Relaxed structures from a DFT study of these cases:
- a 2-atom Cu cluster on bare InP(110)
- a single Cu adatom on bare InP(110)
- a 3-atom Cu cluster on bare InP(110)
- a 4-atom Cu cluster on bare InP(110)
- a 5-atom Cu cluster on bare InP(110)
- a 6-atom Cu cluster on bare InP(110)

They can include metastable forms and reference structures, such as a clean host or a free molecule. Learned potentials proposed many of the starting structures, and made any amorphous part.

A slab (Cu4In30P30), relaxed in r2SCAN+rVV10 with the first 24 atoms held:
64
Lattice="12.4857 0 0 0 11.7716 0 0 0 27.3" pbc="T T F"
P 2.081 1.657 2.001
P 6.243 1.657 2.001
P 10.405 1.657 2.001
P 2.081 7.543 2.001
P 6.243 7.543 2.001
P 10.405 7.543 2.001
In 0 0.414 2.651
In 4.162 0.414 2.651
In 8.324 0.414 2.651
In 0 6.3 2.651
In 4.162 6.3 2.651
In 8.324 6.3 2.651
In 2.081 2.927 4.232
In 6.243 2.927 4.232
In 10.405 2.927 4.232
In 2.081 8.813 4.232
In 6.243 8.813 4.232
In 10.405 8.813 4.232
P 0 4.406 4.312
P 4.162 4.406 4.312
P 8.324 4.406 4.312
P 0 10.292 4.312
P 4.162 10.292 4.312
P 8.324 10.292 4.312
In 4.16 0.013 6.393
In 8.322 0.006 6.405
In 12.444 0.023 6.391
P 2.046 1.499 6.42
P 6.242 1.488 6.352
P 10.38 1.541 6.418
In 0.039 5.867 6.423
In 4.202 5.935 6.365
In 8.339 5.875 6.409
P 2.085 7.386 6.367
P 6.283 7.403 6.37
P 10.424 7.377 6.419
Cu 2.049 3.39 7.729
P 3.998 4.339 8.305
In 6.103 2.902 8.475
P 8.226 4.41 8.509
In 2.091 8.843 8.47
In 6.154 8.844 8.486
In 10.351 8.864 8.542
P 8.254 10.342 8.526
P 12.456 10.315 8.491
P 4.115 10.37 8.523
In 10.373 3 8.563
P 0.076 4.353 8.577
Cu 2.34 1.114 8.656
Cu 1.263 2.983 9.961
Cu 4.16 0.227 10.081
In 8.281 6.347 10.13
In 12.412 6.367 10.117
In 12.352 0.398 10.223
In 8.243 0.519 10.176
In 4.087 6.045 10.162
P 5.956 1.482 10.626
P 2.106 7.538 10.704
P 6.101 7.503 10.706
P 10.328 1.746 10.828
P 10.342 7.608 10.8
P 2.188 1.204 10.933
In 4.057 3.26 11.412
In 4.111 9.638 11.574

A slab (Cu4In30P30), relaxed in r2SCAN+rVV10 with the first 24 atoms held:
64
Lattice="12.4857 0 0 0 11.7716 0 0 0 27.3" pbc="T T F"
P 2.081 1.657 2.001
P 6.243 1.657 2.001
P 10.405 1.657 2.001
P 2.081 7.543 2.001
P 6.243 7.543 2.001
P 10.405 7.543 2.001
In 0 0.414 2.651
In 4.162 0.414 2.651
In 8.324 0.414 2.651
In 0 6.3 2.651
In 4.162 6.3 2.651
In 8.324 6.3 2.651
In 2.081 2.927 4.232
In 6.243 2.927 4.232
In 10.405 2.927 4.232
In 2.081 8.813 4.232
In 6.243 8.813 4.232
In 10.405 8.813 4.232
P 0 4.406 4.312
P 4.162 4.406 4.312
P 8.324 4.406 4.312
P 0 10.292 4.312
P 4.162 10.292 4.312
P 8.324 10.292 4.312
P 6.232 7.325 6.331
In 4.187 0.044 6.378
P 2.078 1.498 6.385
P 6.283 1.5 6.381
P 10.401 1.473 6.356
In 4.13 5.876 6.391
In 8.368 5.925 6.365
In 12.475 5.89 6.414
P 2.073 7.414 6.413
P 10.428 7.434 6.418
In 0.001 11.764 6.412
In 8.329 11.712 6.452
P 4.18 4.327 8.435
P 8.335 4.496 8.448
P 4.294 10.291 8.431
In 6.321 2.905 8.527
In 10.353 2.915 8.463
P 12.478 4.396 8.512
In 6.368 8.68 8.466
In 2.092 8.888 8.543
In 2.075 2.883 8.551
In 10.342 8.847 8.602
P 8.274 10.326 8.575
P 12.458 10.354 8.557
Cu 5.691 11.572 9.765
Cu 3.194 11.68 9.777
Cu 8.113 0.258 9.973
In 4.161 6.204 10.064
In 12.466 6.337 10.142
In 12.387 0.493 10.268
P 10.03 1.382 10.53
In 8.429 6.068 10.528
P 2.153 7.541 10.746
P 6.223 7.453 10.735
P 2.105 1.603 10.783
P 6.515 1.677 10.807
P 10.432 7.59 10.843
Cu 4.338 1.601 11.043
In 8.514 3.327 11.528
In 4.489 9.609 11.659

A slab (Cu5In30P30, net moment 1 μB), relaxed in r2SCAN+rVV10 with the first 24 atoms held:
65
Lattice="12.4857 0 0 0 11.7716 0 0 0 27.3" pbc="T T F"
P 2.081 1.657 2.001
P 6.243 1.657 2.001
P 10.405 1.657 2.001
P 2.081 7.543 2.001
P 6.243 7.543 2.001
P 10.405 7.543 2.001
In 0 0.414 2.651
In 4.162 0.414 2.651
In 8.324 0.414 2.651
In 0 6.3 2.651
In 4.162 6.3 2.651
In 8.324 6.3 2.651
In 2.081 2.927 4.232
In 6.243 2.927 4.232
In 10.405 2.927 4.232
In 2.081 8.813 4.232
In 6.243 8.813 4.232
In 10.405 8.813 4.232
P 0 4.406 4.312
P 4.162 4.406 4.312
P 8.324 4.406 4.312
P 0 10.292 4.312
P 4.162 10.292 4.312
P 8.324 10.292 4.312
In 4.141 0.074 6.305
P 2.032 1.476 6.336
P 2.129 7.338 6.335
In 8.318 0.027 6.391
P 10.404 1.512 6.383
In 4.228 5.849 6.42
In 12.459 5.938 6.368
P 6.263 7.41 6.396
P 10.385 7.428 6.435
In 12.443 11.739 6.43
P 6.294 1.604 6.492
In 8.324 5.837 6.472
P 4.376 4.197 8.346
Cu 5.688 0.507 8.417
In 2.143 2.957 8.404
P 0.037 4.449 8.419
Cu 6.295 2.903 8.512
In 10.375 3.011 8.485
P 8.142 4.272 8.503
In 2.001 8.671 8.467
In 6.227 8.841 8.536
P 8.35 10.353 8.546
In 10.458 8.82 8.643
P 0.05 10.383 8.591
P 4.141 10.461 8.586
Cu 2.07 11.245 9.388
Cu 12.396 0.428 9.961
In 4.195 5.998 10.089
In 8.37 6.216 10.084
In 8.42 0.506 10.242
Cu 4.131 0.299 10.324
In 12.48 6.105 10.385
P 6.106 1.444 10.472
P 2.078 1.467 10.559
P 10.635 1.603 10.63
P 2.198 7.426 10.705
P 6.182 7.458 10.704
P 10.404 7.487 10.844
In 4.253 3.133 11.335
In 0.13 3.216 11.465
In 4.184 9.469 11.635

A slab (Cu6In30P30), relaxed in r2SCAN+rVV10 with the first 24 atoms held:
66
Lattice="12.4857 0 0 0 11.7716 0 0 0 27.3" pbc="T T F"
P 2.081 1.657 2.001
P 6.243 1.657 2.001
P 10.405 1.657 2.001
P 2.081 7.543 2.001
P 6.243 7.543 2.001
P 10.405 7.543 2.001
In 0 0.414 2.651
In 4.162 0.414 2.651
In 8.324 0.414 2.651
In 0 6.3 2.651
In 4.162 6.3 2.651
In 8.324 6.3 2.651
In 2.081 2.927 4.232
In 6.243 2.927 4.232
In 10.405 2.927 4.232
In 2.081 8.813 4.232
In 6.243 8.813 4.232
In 10.405 8.813 4.232
P 0 4.406 4.312
P 4.162 4.406 4.312
P 8.324 4.406 4.312
P 0 10.292 4.312
P 4.162 10.292 4.312
P 8.324 10.292 4.312
P 6.253 1.445 6.322
P 6.258 7.346 6.33
P 10.408 1.496 6.368
In 4.128 5.929 6.372
In 8.341 5.891 6.375
In 12.481 5.886 6.43
P 2.051 7.432 6.395
P 10.397 7.409 6.403
In 8.342 11.743 6.423
In 0.002 11.766 6.418
In 4.148 11.77 6.405
P 2.068 1.506 6.556
Cu 2.017 3.395 7.91
P 4.015 4.314 8.296
In 6.143 2.915 8.384
In 10.434 3.008 8.442
P 8.271 4.398 8.421
P 0.106 4.373 8.481
In 6.29 8.597 8.521
P 4.285 10.256 8.482
In 10.298 8.686 8.626
In 2.095 8.847 8.554
P 12.385 10.349 8.582
P 8.28 10.416 8.62
Cu 2.417 1.246 8.856
Cu 6.32 11.266 9.415
Cu 10.26 11.353 9.428
In 12.449 6.276 10.11
Cu 8.255 0.708 10.164
In 4.126 5.944 10.225
Cu 4.12 11.732 10.186
In 0.134 0.598 10.262
In 8.331 6.035 10.394
P 6.08 1.477 10.577
P 10.308 1.614 10.624
P 2.139 7.474 10.727
P 6.17 7.364 10.762
P 10.369 7.465 10.874
P 2.421 1.037 11.118
In 3.856 3.207 11.272
In 8.054 3.168 11.429
In 4.157 9.41 11.679

A slab (Cu6In30P30), relaxed in r2SCAN+rVV10 with the first 24 atoms held:
66
Lattice="12.4857 0 0 0 11.7716 0 0 0 27.3" pbc="T T F"
P 2.081 1.657 2.001
P 6.243 1.657 2.001
P 10.405 1.657 2.001
P 2.081 7.543 2.001
P 6.243 7.543 2.001
P 10.405 7.543 2.001
In 0 0.414 2.651
In 4.162 0.414 2.651
In 8.324 0.414 2.651
In 0 6.3 2.651
In 4.162 6.3 2.651
In 8.324 6.3 2.651
In 2.081 2.927 4.232
In 6.243 2.927 4.232
In 10.405 2.927 4.232
In 2.081 8.813 4.232
In 6.243 8.813 4.232
In 10.405 8.813 4.232
P 0 4.406 4.312
P 4.162 4.406 4.312
P 8.324 4.406 4.312
P 0 10.292 4.312
P 4.162 10.292 4.312
P 8.324 10.292 4.312
In 4.159 0.018 6.272
In 8.398 0.104 6.338
P 10.362 7.298 6.32
In 12.478 0.008 6.428
P 6.236 1.558 6.415
P 2.075 7.341 6.357
P 6.22 7.355 6.395
P 2.074 1.632 6.528
P 10.463 1.622 6.459
In 4.158 5.837 6.477
In 8.271 5.787 6.497
In 12.467 5.855 6.452
Cu 4.135 2.52 7.37
P 8.322 10.303 8.275
P 4.057 10.4 8.342
In 10.318 8.736 8.407
In 2.094 8.75 8.491
In 6.2 8.857 8.47
P 12.446 10.221 8.461
P 4.279 4.446 8.639
In 10.318 3.025 8.693
P 8.262 4.53 8.722
Cu 2.705 0.645 8.79
In 6.42 2.803 8.795
P 12.338 4.715 8.766
In 1.983 3.372 8.92
Cu 5.094 0.334 9.359
In 12.313 0.337 10.13
In 8.446 0.012 10.342
In 12.451 6.824 10.461
P 2.417 7.398 10.628
P 10.096 7.668 10.717
P 1.95 1.543 10.76
P 10.325 1.593 10.856
P 6.272 1.249 10.971
P 6.217 8.28 10.968
Cu 8.321 8.988 11.064
Cu 6.123 10.582 11.128
In 4.492 5.643 11.308
In 8.106 5.764 11.295
Cu 4.05 8.835 11.254
In 3.511 11.358 11.462

A slab (Cu6In30P30), relaxed in PBEsol with the first 24 atoms held:
66
Lattice="12.4857 0 0 0 11.7716 0 0 0 27.3" pbc="T T F"
P 2.081 1.657 2.001
P 6.243 1.657 2.001
P 10.405 1.657 2.001
P 2.081 7.543 2.001
P 6.243 7.543 2.001
P 10.405 7.543 2.001
In 0 0.414 2.651
In 4.162 0.414 2.651
In 8.324 0.414 2.651
In 0 6.3 2.651
In 4.162 6.3 2.651
In 8.324 6.3 2.651
In 2.081 2.927 4.232
In 6.243 2.927 4.232
In 10.405 2.927 4.232
In 2.081 8.813 4.232
In 6.243 8.813 4.232
In 10.405 8.813 4.232
P 0 4.406 4.312
P 4.162 4.406 4.312
P 8.324 4.406 4.312
P 0 10.292 4.312
P 4.162 10.292 4.312
P 8.324 10.292 4.312
In 4.138 0.022 6.27
In 8.403 0.111 6.33
P 2.075 7.344 6.346
P 10.362 7.3 6.311
In -0.001 0.016 6.42
P 6.231 1.552 6.413
In 12.469 5.864 6.438
P 6.213 7.357 6.384
P 10.467 1.628 6.453
P 2.073 1.651 6.533
In 4.151 5.838 6.462
In 8.271 5.8 6.48
Cu 4.144 2.509 7.387
P 8.319 10.295 8.266
In 10.319 8.729 8.4
In 6.174 8.878 8.438
P 12.439 10.219 8.448
P 4.03 10.419 8.363
In 2.08 8.747 8.48
P 4.279 4.455 8.622
Cu 2.662 0.683 8.747
In 10.33 3.044 8.668
P 8.277 4.556 8.712
In 6.44 2.836 8.757
P 12.335 4.741 8.752
In 1.978 3.396 8.914
Cu 5.12 0.434 9.191
In 12.315 0.354 10.086
In 8.445 0.073 10.281
In 12.45 6.874 10.42
P 2.443 7.384 10.606
P 1.945 1.554 10.744
P 10.076 7.693 10.729
P 10.335 1.619 10.828
P 6.246 1.249 10.912
P 6.233 8.325 10.938
Cu 8.326 9.075 10.889
Cu 6.105 10.625 11.007
Cu 4.055 8.855 11.148
In 4.596 5.72 11.228
In 8.044 5.866 11.216
In 3.551 11.378 11.337

A slab (Cu6In30P30), relaxed in rev-vdW-DF2 with the first 24 atoms held:
66
Lattice="12.4857 0 0 0 11.7716 0 0 0 27.3" pbc="T T F"
P 2.081 1.657 2.001
P 6.243 1.657 2.001
P 10.405 1.657 2.001
P 2.081 7.543 2.001
P 6.243 7.543 2.001
P 10.405 7.543 2.001
In 0 0.414 2.651
In 4.162 0.414 2.651
In 8.324 0.414 2.651
In 0 6.3 2.651
In 4.162 6.3 2.651
In 8.324 6.3 2.651
In 2.081 2.927 4.232
In 6.243 2.927 4.232
In 10.405 2.927 4.232
In 2.081 8.813 4.232
In 6.243 8.813 4.232
In 10.405 8.813 4.232
P 0 4.406 4.312
P 4.162 4.406 4.312
P 8.324 4.406 4.312
P 0 10.292 4.312
P 4.162 10.292 4.312
P 8.324 10.292 4.312
P 6.218 1.415 6.333
In 8.371 0.043 6.383
P 2.11 1.456 6.357
In 4.192 5.933 6.447
P 2.052 7.354 6.369
P 10.358 7.388 6.402
In 4.143 11.676 6.432
P 10.454 1.549 6.452
In 8.274 5.857 6.479
In 12.441 5.877 6.46
P 6.246 7.462 6.485
In 12.444 11.693 6.509
Cu 3.295 3.133 7.374
In 6.192 2.69 8.538
P 8.191 4.346 8.531
In 10.262 8.829 8.543
P 8.246 10.39 8.484
Cu 2.008 1.433 8.609
In 10.331 2.974 8.637
P 4.419 4.59 8.649
In 2.07 8.682 8.555
P 3.979 10.423 8.641
P 12.238 4.714 8.746
In 6.098 8.945 8.656
P 12.441 10.245 8.684
In 2.061 4.132 9.701
Cu 3.998 0.563 10.008
In 12.372 0.567 10.249
In 8.268 0.408 10.323
P 2.174 6.803 10.488
In 12.139 6.588 10.586
P 2.135 1.713 10.83
P 9.869 7.543 10.763
P 5.963 1.507 10.891
In 7.966 5.6 10.863
P 10.287 1.775 10.953
Cu 5.846 10.984 11.007
P 5.935 8.723 11.274
Cu 4.036 7.588 11.374
In 5.038 4.824 11.598
Cu 8.038 8.333 11.647
In 3.146 10.305 11.719
